Simulation summary

At the MACE-MPA-0 (machine-learned potential) level, Ti₄TaV₃Mn₂ (Amm2) shows a VRH shear modulus G of 38.59 GPa, a Young's modulus E in the Hill approximation of 105.9 GPa, a largest normal-mode wavenumber at the simulation cell's Brillouin-zone center of 247.8 cm⁻¹, a Poisson's ratio (Voigt–Reuss–Hill average) of 0.372, a longitudinal sound velocity v_l (polycrystalline) of 5.091 km/s and a transverse acoustic velocity v_T in polycrystalline form of 2.298 km/s.
At the PET-MAD-S 1.6 (machine-learned potential) level, CsLiZrF6 (P312) shows a VRH shear modulus G of 11.01 GPa, a Young's modulus E in the Hill approximation of 29.06 GPa, an elastic modulus C11 of 45.13 GPa, an elastic modulus C12 of 20.91 GPa, an elastic modulus C13 of 17.32 GPa and an elastic modulus C33 of 41.48 GPa.
According to SevenNet-l3i5 (machine-learned potential), TaRuIrAl (Pmmm) has a VRH shear modulus G of 67.25 GPa, a Young's modulus E in the Hill approximation of 185.4 GPa, a Poisson's ratio (Voigt–Reuss–Hill average) of 0.378, a longitudinal sound velocity v_l (polycrystalline) of 4.973 km/s, a transverse acoustic velocity v_T in polycrystalline form of 2.200 km/s and a Debye temperature Θ_D from the average sound velocity of 299.9 K.
At the GGA-PBEsol level, Ba2In2O5 (P21/c) shows a VRH shear modulus G of 10.85 GPa, a Young's modulus E in the Hill approximation of 30.65 GPa, a Poisson's ratio (Voigt–Reuss–Hill average) of 0.412, a longitudinal sound velocity v_l (polycrystalline) of 3.902 km/s and a transverse acoustic velocity v_T in polycrystalline form of 1.506 km/s.
According to MACE-MPA-0 (machine-learned potential), Pb₆HgTe₇ (I4/mmm) has a VRH shear modulus G of 17.17 GPa, a Young's modulus E in the Hill approximation of 44.76 GPa, an elastic modulus C11 of 61.42 GPa, an elastic modulus C12 of 36.20 GPa, an elastic modulus C13 of 21.07 GPa and an elastic modulus C33 of 63.27 GPa.
At the SevenNet-l3i5+D3(BJ) (machine-learned potential) level, Ge2SSe3 (Cm) (remark: doubtful: it relaxed to a cell whose proportions differ from the given one's by over 8%) shows a VRH shear modulus G of 6.30 GPa, a Young's modulus E in the Hill approximation of 16.55 GPa and a Poisson's ratio (Voigt–Reuss–Hill average) of 0.314.
At the PET-MAD-S 1.6 (machine-learned potential) level, MoTa2W3 (Amm2) shows a VRH shear modulus G of 89.03 GPa, a Young's modulus E in the Hill approximation of 232.2 GPa, a Poisson's ratio (Voigt–Reuss–Hill average) of 0.304, a longitudinal sound velocity v_l (polycrystalline) of 4.322 km/s, a transverse acoustic velocity v_T in polycrystalline form of 2.295 km/s and a Debye temperature Θ_D from the average sound velocity of 299.8 K.
According to PET-OMat-S (machine-learned potential), HfIrCoAl (F4̄3m) has a VRH shear modulus G of 64.54 GPa, a Young's modulus E in the Hill approximation of 173.7 GPa, an elastic modulus C11 of 238.8 GPa, an elastic modulus C12 of 162.4 GPa, an elastic modulus C44 of 91.72 GPa and a Poisson's ratio (Voigt–Reuss–Hill average) of 0.346.
At the GGA-PBEsol level, Cs2HfCl4Br2 (I4/mmm) shows a VRH shear modulus G of 6.00 GPa, a Young's modulus E in the Hill approximation of 15.21 GPa, an elastic modulus C11 of 20.29 GPa, an elastic modulus C12 of 5.50 GPa, an elastic modulus C13 of 7.61 GPa and an elastic modulus C33 of 15.86 GPa.
According to PET-OMAD-S (machine-learned potential), TiMoN (P4/nmm) has a VRH shear modulus G of 137.3 GPa, a Young's modulus E in the Hill approximation of 349.2 GPa, an elastic modulus C11 of 403.8 GPa, an elastic modulus C12 of 144.3 GPa, an elastic modulus C13 of 178.2 GPa and an elastic modulus C33 of 507.0 GPa.
At the SevenNet-l3i5 (machine-learned potential) level, MgBi₂F₈ (C2/m) shows a VRH shear modulus G of 29.04 GPa, a Young's modulus E in the Hill approximation of 75.22 GPa, a Poisson's ratio (Voigt–Reuss–Hill average) of 0.295, a longitudinal sound velocity v_l (polycrystalline) of 4.037 km/s, a transverse acoustic velocity v_T in polycrystalline form of 2.177 km/s and a Debye temperature Θ_D from the average sound velocity of 295.8 K.
According to GGA-PBEsol, CuAu-ordered AgInSe2 (P-4m2) has a VRH shear modulus G of 14.27 GPa, a Young's modulus E in the Hill approximation of 39.38 GPa, an elastic modulus C11 of 78.37 GPa, an elastic modulus C12 of 35.47 GPa, an elastic modulus C13 of 48.73 GPa and an elastic modulus C33 of 67.69 GPa.
According to SevenNet-l3i5+D3(BJ) (machine-learned potential), Sr₂SnPbO₆ (Cm) has a VRH shear modulus G of 27.99 GPa, a Young's modulus E in the Hill approximation of 76.66 GPa, a largest normal-mode wavenumber at the simulation cell's Brillouin-zone center of 622.5 cm⁻¹, a mixing energy relative to SrSnO₃ and SrPbO₃ in the C2/m structure of 4.834 meV per atom, a Poisson's ratio (Voigt–Reuss–Hill average) of 0.369 and a longitudinal sound velocity v_l (polycrystalline) of 4.660 km/s.
At the EAM (force field) level, MgFePt2 (P4/mmm) (remark: doubtful: it relaxed to a cell whose proportions differ from the given one's by over 8%) shows a VRH shear modulus G of 37.77 GPa, a Young's modulus E in the Hill approximation of 103.2 GPa, an elastic modulus C11 of 215.9 GPa, an elastic modulus C12 of 64.77 GPa, an elastic modulus C13 of 104.6 GPa and an elastic modulus C33 of 170.4 GPa.
According to MACE-MPA-0 (machine-learned potential), Ga₅NAs₄ (I4̄) has a VRH shear modulus G of 33.41 GPa, a Young's modulus E in the Hill approximation of 85.60 GPa, an elastic modulus C11 of 103.6 GPa, an elastic modulus C12 of 42.83 GPa, an elastic modulus C13 of 50.01 GPa and an elastic modulus C33 of 93.30 GPa.
According to GGA-PBEsol, Sr₂Ca₂Zn₂P₂BiSb (Cm) has a VRH shear modulus G of 26.86 GPa, a Young's modulus E in the Hill approximation of 66.91 GPa, a Poisson's ratio (Voigt–Reuss–Hill average) of 0.246, a longitudinal sound velocity v_l (polycrystalline) of 3.995 km/s, a transverse acoustic velocity v_T in polycrystalline form of 2.320 km/s and a Debye temperature Θ_D from the average sound velocity of 259.0 K.